Computed values

According to r2SCAN+rVV10//rev-vdW-DF2, the fragmentation of adsorbed CH3NH into CH3 and NH adspecies on Si-terminated TiSi2(111), Strukturbericht C54 (remark: not checked against measurements) has a reaction energy for separately adsorbed reactants and products of -0.31 eV.
At the rev-vdW-DF2 level, *HCOO → *CO2 + *H on Rh(111) predosed with fluorine to 11.9 atoms nm⁻² (surface cell area 1.01 nm²) (remark: the barrier may be too high, as the path starts above the reactants' lowest state; the saddle is mainly another motion than the bond's breaking) shows a TS C···H distance (bond cleavage) of 1.18 Å, a magnitude of the imaginary frequency at the transition state in the rigid-slab approximation of 38 cm⁻¹, a net adsorbate charge at the transition state from Bader analysis of -0.15 e and a zero-point vibrational energy correction to the forward reaction barrier of -0.10 eV.
According to rev-vdW-DF2//r2SCAN+rVV10, the removal of one surface atom as CuI(g) on I-covered Cu(111) at a coverage of 1.5 I atoms/nm², starting from the clean surface (0.66 nm² surface cell) (remark: not checked against measurements; an upper bound) has an energy required for removal at the least strongly held site found, any ligands being taken from the surface of 4.16 eV.
At the LDA level, Al0.67Sc0.33N in the flat-layer P6_3/mmc-type hexagonal structure (planarity imposed), 33.3% of cation sites occupied by Ga (fully relaxed, single Sc16Al16Ga16N48 SQS) (remark: not checked against measurements) shows a ΔE vs. wurtzite (B4) of 116.5 meV per formula unit.
At the r2SCAN+rVV10 level, the reaction Zr-O + HCl → Zr-Cl + H-O of one molecule with one Zr-O bond in amorphous ZrO2 (at one 2.18 Å bond picked as typical, with the attacked Zr bonded to 7 O, and the leaving O to 3 Zr at angles of 102° and 103° to the bond) (remark: a learned potential made the glass; other bonds change too; the molecule splits at another bond first; the attacked bond doesn't fully break) shows a change in zero-point energy on reaction (from the free molecule and the empty glass) of 0.16 eV.
At the LC-ωPBE-D3(BJ)/SMD//B3LYP-D4 level, HF-mediated Si–N bond scission in the SiCN model cluster Si(CH3)(NH2)2-NHSiH3 in water (plus 3 explicit H2O, etchant conc. 1 M, proceeding associatively on a path other than the lowest found) (remark: this method missed its lab check; ωB97M-V's Si-N barriers are far below those from measured etch rates) shows a Gibbs free energy of activation ΔG‡ at 25 °C for the greatest climb from the reactants or any previously reached minimum of 62.2 kJ/mol.
According to HISS, the N_O defect in amorphous Ga2O3 (at an O site with original Ga–O bond lengths of 1.81, 1.89 and 1.90 Å) (remark: a learned potential made the glass; not checked against measurements, and a related check on crystals missed; a single hole may be bound too weakly; one site in one model) has a (+/0) thermodynamic transition level below the conduction band edge of 1.96 eV, a (0/−) thermodynamic transition level below the conduction band edge of 1.73 eV, a (+/0) thermodynamic transition level above the valence band edge of 2.76 eV and a (0/−) thermodynamic transition level above the valence band edge of 2.99 eV.
According to RPBE ΔSCF on r2SCAN+rVV10 geometries, a C atom (bonded to 3 H and Si; one of 3 alike) of intact adsorbed SiHMe3 on bare NiSi(010), in the setting Pnma, whose b is the shortest axis (coverage 0.89 per nm²) (remark: not checked against measurements; the thin slab distorts; the surface is metastable, as it has a lower form; the hole is probably overscreened in this small cell) has a core-level C 1s binding-energy shift (relative to C bonded to 3 H and Si in gaseous SiHMe3, after adding the adsorbate-free surface's work function) of -0.80 eV.
According to HSE, an Y atom occupying a Hf lattice site in zircon-type HfO4Si (charge-state-specific ground-state geometry) (remark: the supercell may bias an open shell's anisotropy; not checked against measurements) has a formation energy sensitivity to equibiaxial tensile strain in the (001) plane for the defect with charge 0, ∂E_form/∂ε of -159 meV/%, a rate of change of the formation energy with uniaxial-stress tensile strain along [100], q = 0, lowest value over orientations of -79 meV/% and a strain sensitivity of the defect formation energy under [100] uniaxial tensile stress, signed maximum over orientations (q = 0) of -71 meV/%.
According to HSE06-D3(BJ)//r2SCAN+rVV10, the reaction SiCl2(g) → SiCl2* (addition to dangling bonds; one Si atom bonds to the bare site) at a bare Si atom at a step's edge on otherwise H-covered 4H-SiC(000-1) with bilayer steps (a neighbouring Si bears H, 2.62 nm² cell) (remark: not checked against measurements) has a reaction energy from separated reactants to product of -2.23 eV.
According to ωB97M-V//ωB97X-D3(BJ), the gas-phase dissociative ionization e⁻ + Ti(C5Me5)(OMe) → Ti(C5Me5) + OCH3⁺ (rearranged) + 2 e⁻ (remark: not checked against measurements; a ground state's spin is unsure) has a 0 K thermochemical limit for the reaction of 12.16 eV.
At the HSE level, tetragonal Mg (I4/mmm) (remark: not checked against measurements; the lattice has imaginary phonons at 295 K in one or more functionals) shows a Sharvin conductance per unit area through the (001) plane of 0.961 ×10¹⁵ S/m², a Sharvin conductance per unit area through the (100) plane of 0.958 ×10¹⁵ S/m², a Sharvin conductance per unit area through the (110) plane of 0.962 ×10¹⁵ S/m², a Sharvin conductance per unit area through the (101) plane of 0.955 ×10¹⁵ S/m², a Sharvin conductance per unit area through the (111) plane of 0.960 ×10¹⁵ S/m² and a ⟨G/A⟩ in the ballistic limit, averaged over all plane normals of 0.956 ×10¹⁵ S/m².
At the optB88-vdW//r2SCAN+rVV10 level, the reaction HfCl4 → HfCl3* + Cl* at a full inhibitor layer of 3-hexyne (bound by hexyne → C6H9* + ½ H2; 3.2 per nm²) on Ru (0001), bare (1.57 nm² supercell) (remark: not checked against measurements; an unconfirmed saddle) shows an energy of the transition state with respect to the separated reactants of 0.63 eV, an Ea from the adsorbed state of 1.21 eV and a shift of the transition-state energy by the inhibitor, inhibited less uninhibited surface, each at its best site of 2.87 eV.
According to a collision-limit estimate on r2SCAN-D4//PBE0-D3(BJ), the gas-phase reaction Mo(CO)5(SMe2) → Mo(CO)5 + Me2S (remark: not checked against measurements) has a log10(k∞,max/s⁻¹) at 200 °C of 3.7, a log10(k∞,max/s⁻¹) at 300 °C of 6.3 and a log10(k∞,max/s⁻¹) at 400 °C of 8.1.
At the r2SCAN on r2SCAN+rVV10 geometries level, a C atom (in a molecule with no bond to the surface; bonded to O and 2 C; one of 2 alike) of intact adsorbed acetylacetone (enol) on (0001)-oriented α-Al2O3 with its surface hydroxylated to 15.3 bridging OH per nm² (coverage 0.73 × 10¹⁴ cm⁻²) shows an atoms-in-molecules (AIM) charge on C in the ground state of 0.84 e and a range of initial-state C 1s core-level shifts among like atoms (max − min) of 0.10 eV.
According to harmonic transition-state theory on optB88-vdW//rev-vdW-DF2, the dissociation of adsorbed PH3 into adsorbed PH2 and adsorbed H on the Ru/Si-terminated (110) surface of CsCl-type RuSi (remark: the same calculation in rev-vdW-DF2 missed its lab check on barriers; the saddle is mainly another motion than the bond's breaking) has a log10(k1/s⁻¹), forward step, T = 200 °C of 8.4, a log10(k1/s⁻¹), forward step, T = 300 °C of 9.0, a log10(k1/s⁻¹), forward step, T = 400 °C of 9.4, a log10 of the reverse rate constant in s⁻¹ at 300 °C, per site at unit coverages of 8.5 and a log10 of the reaction probability per gas-surface collision at 300 °C of 0.0.
According to LDA on r2SCAN+rVV10 geometries, a ferroelectric Pca2_1 Hf0.5Zr0.5O2(001) film sandwiched between Mo(110) electrodes under short-circuit conditions (8-cation-layer ordered-alloy film, bcc-Mo electrodes strained to the film lattice, monodomain, sharp interfaces, P relative to cubic fluorite, top interface with 1/2 extra N per terminal cation) (remark: not checked against measurements) has a change in mean electron barrier of both interfaces on polarization reversal (Pup − P_down) of 0.11 eV and an energy per unit area for upward polarization relative to downward of -0.19 J/m².
At the optB88-vdW//r2SCAN+rVV10 level, tris(acetylacetonato)ruthenium adsorbed on amorphous TiO2 with 4.1 OH per nm² (1.46 nm² cell) (remark: not checked against measurements; a lower, reacted state exists; one patch of a glass that a learned potential made) shows an E_ads of the molecule (negative = bound) of -1.69 eV.
At the r²SCAN level, cubic Cu2ZnZr3 (Fd-3m) (r2SCAN-relaxed structure) shows an average carrier speed at the Fermi level of 2.05 ×10⁵ m/s.
According to HSE, the F_O defect in amorphous In2O3 (4-fold O site, pre-defect In–O distances 2.10/2.18/2.21/2.22 Å) (remark: a learned potential made the glass; not checked against measurements; one site in one model) has an O vacancy filling energy relative to ½F2 (q = +2 empty, q = +1 filled, EF at the CBM, negative if exothermic) of -3.10 eV.
According to HSE06 on r2SCAN geometries, a Zn atom (bonded to 4 O; 3.45 Å from the defect) at an O vacancy holding one H (charge +1; as H on metal; the missing O was bonded to 2 In and 2 Zn; nearest metals In at 2.1 Å, Zn at 2.2 Å, In at 2.5 Å, Zn at 2.7 Å and Zn at 2.7 Å) in a-In-Zn-O (cation ratio In:Zn = 1:3) (remark: such values missed their lab check; a learned potential made the glass) has a QCC C_Q for Zn-67 of -4.6 MHz.
At the r2SCAN+rVV10 level, the etch step (*Si)2SiCl2 + HF(g) → (*Si)SiCl2F + *SiH (HF breaking the Si-Si back bond; once the site has reacted with 1 Cl2) on dimerized Si(100)-(2×1) with one terminal Si-Cl bond per dimer atom (1.18 nm² surface cell) (remark: not checked against measurements; includes the strain of a crowded layer) shows an E_ads of the reactant (negative if bound) of -0.20 eV, a product energy relative to the separated reactants of -1.88 eV and a ΔEr for the best of the sites examined (separated reactants to product) of -2.07 eV.
At the LAK on r2SCAN geometries level, an O atom (bonded to 1 In, 1 Ga and 1 Zn; 2.97 Å from the defect) at an O vacancy holding one H (charge -1; as H on metal; the missing O was bonded to 2 In and 1 Ga; nearest metals In at 1.4 Å, In at 1.8 Å, Ga at 2.3 Å, Zn at 3.4 Å and Zn at 3.4 Å) in amorphous In-Ga-Zn oxide (In:Ga:Zn = 1:3:2) (remark: such values missed their lab check; a learned potential made the glass; metals trap two of the electrons, and in HSE06 such forms are almost never as stable as charge +1) shows an oxygen-17 quadrupolar coupling C_Q of 4.09 MHz.
At the TASK level, near-interface oxygen vacancy in a-HfO2/a-In3GaZn2O8 (d = 0.7 Å from interface 2 into a-In3GaZn2O8, first shell 1 Hf / 3 In) (remark: one site in one model; one charge is only metastable; the glass itself may hold the carrier; not converged with the cell's size; a lower structure may be missing; the same calculation in HSE06 missed its lab check) shows a trap energy ET − EV for the +2/+1 transition, with respect to the a-In3GaZn2O8 valence band of 2.33 eV.
According to r2SCAN+rVV10, a (110) superlattice of perovskite SrTiO3 and BaZrO3 (1 and 1 cation planes in turn, stress-free) (remark: not checked against measurements) has an E_form from 0.5 perovskite-type SrTiO3 and 0.5 perovskite-type BaZrO3 of 163.9 meV per formula unit.
At the collision-limit rate theory on PW6B95-D3(BJ)//ωB97X-D3(BJ) level, gas-phase ligand exchange between Ga(CH3)3 and AlH(CH3)2 to form GaH(CH3)2 and Al(CH3)3 (remark: not checked against measurements; no saddle was found, and the real rate may be far lower) shows a log10 of an upper bound on the high-pressure-limit rate coefficient in cm³ molecule⁻¹ s⁻¹ at 100 °C of -9.5, a log10 of an upper bound on the high-pressure-limit rate coefficient in cm³ molecule⁻¹ s⁻¹ at 200 °C of -9.4, a log10 of an upper bound on the high-pressure-limit rate coefficient in cm³ molecule⁻¹ s⁻¹ at 300 °C of -9.4 and a log10 of an upper bound on the high-pressure-limit rate coefficient in cm³ molecule⁻¹ s⁻¹ at 400 °C of -9.4.
According to r2SCAN+rVV10, the etch step *NH + HBr(g) → Br (on 1 Si) + *NH-H (HBr splitting its H-Br bond; once the site has reacted with 1 HBr) on clean (10-10) face of beta-Si3N4 (1.32 nm² surface cell) has an E_HOMO − E_vac of the slab before reaction of -5.23 eV, an E_LUMO (slab, before reaction, vs. vacuum) of -3.15 eV and a Δμz per cell (TS − initial surface, z pointing out of the surface) of 0.18 e Å.
At the r2SCAN on r2SCAN+rVV10 geometries level, substitutional N_O defect at the (100) 180° domain wall of Pca2_1 HfO2 (with the tetragonal pattern reversed and the polar layers in register, charge -1, defect at (0.25, 0.75, 0.25) of the non-polar parent's cell, 3-fold O site, one defect per 51 Å² of wall, wall moving with oxygen crossing the cation plane) (remark: not checked against measurements; uncorrected for its images' field, which can attract the wall) shows an activation energy of the single wall step that crosses the defect, taken in the easier direction of 0.055 eV, a domain-wall step barrier through the defect, harder direction of 0.261 eV, an overall energy barrier for the domain wall to pass the defect, easier direction of 0.209 eV and an overall energy barrier for the domain wall to pass the defect, harder direction of 0.261 eV.
According to rev-vdW-DF2, Ga substituting for one Si atom at a depth of 0.5 Å in Si-terminated tetragonal WSi2(112) has a height of the gallium atom over the uppermost atoms of the pristine surface of -0.26 Å, an off-site displacement of Ga of 0.27 Å, a distance from the gallium atom to its nearest silicon neighbor of 2.51 Å, a distance from the gallium atom to its nearest tungsten neighbor of 2.67 Å, a net Bader charge of Ga of 0.05 e and a maximum host-atom displacement Δr_max of 0.21 Å.
At the r²SCAN level, a S atom occupying an O lattice site in bixbyite O3Y2 (remark: this charge state isn't settled) shows a S–Y nearest-neighbour bond length for charge -1 of 2.51 Å and a sulfur displacement from the lattice site in the -1 charge state of 0.39 Å.
At the rev-vdW-DF2//r2SCAN+rVV10 level, MoCl5 adsorbed on a full inhibitor layer of butylphosphonic acid (bound by BuPO3H2 + OH* → PC4H10O3* + H2O; 5.6 per nm²) on Cu2O(100) with a bridging OH density of 5.6 nm⁻², as a model of the native oxide on Cu (1.43 nm² supercell) (remark: not checked against measurements; the adsorbed precursor is ionized, so this holds only at about one per cell) shows an E_ads of the molecule (negative = bound) of -0.64 eV.
According to PBEsol at r2SCAN's lattice, a pair made of an In atom occupying a Hf lattice site and a N atom occupying an O lattice site in baddeleyite-type HfO2 (charge +3, at a 3-fold site of O, C1 symmetry, local vibrational mode: the 2nd highest of 2, an asymmetric O-N-O stretch) (remark: its lab check passed, but had no case like this) has a harmonic vibrational wavenumber of 923 cm⁻¹.